Computed values

According to PBEsol, AgCu₃ (Pmmn) (remark: without LO-TO splitting) has an ω_max(Γ) of 232 cm⁻¹.
According to HSE06, Cu₄LaSi₄Y (Cmmm) has a near-Fermi-level density of states (DOS, window half-width ≈ 0.2 eV) of 0.203 states/eV per atom.
At the r2SCAN level, F₆InVZn (P312) (magnetic moments reversed on every other (0001) plane) shows a unit-cell edge length a of 5.356 Å, a length of lattice vector c of 5.817 Å, a mass per unit volume of 3.966 g/cm3 and an average nearest-neighbor distance of 2.049 Å.
According to PBEsol, Au4CuIn4 (I-42m) has a near-Fermi-level density of states (DOS, window half-width ≈ 0.2 eV) of 0.327 states/eV per atom.